{"compound": "Mo5SiB2 T2 phase", "method": "r2SCAN, from the Fermi surface", "mean free-carrier plasma frequency ω_pl [eV]": 4.67}
{"compound": "barite-type PbCrO4", "experiment": "PbCrO4 (P21/c): formation enthalpy = -930.9 kJ/mol (298.15 K)", "method": "r2SCAN+rVV10", "E_form [eV/atom]": -1.78}